DFT results

At the DFT-r2SCAN level, YMn3GaGe (space group P-6m2) shows a calculated electronic band gap of 0.00 eV.

According to r2SCAN+U, AlV2O4 (space group P4122) has a crystallographic density Dx of 4.46 g/cm3 and an E_compound − E_competing phases of 98 meV atom⁻¹.

At the r2SCAN+rVV10 level, YScTe3 (space group Fddd) shows an enthalpy of formation of -1.55 eV per atom.

According to r2SCANh, NaGaH4 (space group Cmcm, No. 63) has a net magnetic moment μ of 0.00 μB/atom.

At the DFT-r2SCAN level, fluorite-type TiH2 (remark: the magnetic order is undecided) shows a net magnetic moment μ of 0.07 μB/atom.

According to r2SCAN+rVV10, CuHfTaTe5 (space group Cmc2_1, No. 36) has a cell volume per atom of 28.7 Å3/atom.

At the DFT-r2SCAN level, Y2ZnRuO6 (space group P2_1/m, No. 11) shows a cell volume per atom of 12.2 Å3/atom.

At the DFT-r2SCAN level, TaMnFe3Ge (space group P6_3mc, No. 186) shows a self-consistent anisotropy field Ba at the r2SCAN level of -2.3 T, a self-consistent magnetic hardness factor κ at the r2SCAN level of 0.00, an upper bound on the magnetic energy product calculated self-consistently with r²SCAN of 0 kJ/m³ and a magnetic polarization (J = μ_0M) from r2SCAN of 1.32 T.

At the DFT-r2SCAN level, Zr3C (space group P-3m1) shows a cell volume per atom of 19.2 Å3/atom.

At the DFT-r2SCAN level, Ba2NiPdO5 (space group P-1, No. 2) shows an enthalpy of formation of -1.86 eV per atom.

At the r2SCAN+rVV10 level, CoFeSe3 (space group Pmn2_1, No. 31) shows a crystallographic density Dx of 6.32 g/cm3, an E_compound − E_competing phases of 123 meV atom⁻¹, a cohesive energy (E_coh) of 3.86 eV per atom and a density of states at the Fermi level of 0.37 per eV per atom.

According to r2SCAN+rVV10, ZrAs2Se5 (space group Pnma, No. 62) has a crystallographic density Dx of 5.49 g/cm3, an E_compound − E_competing phases of 14 meV atom⁻¹ and a cohesive energy (E_coh) of 3.87 eV per atom.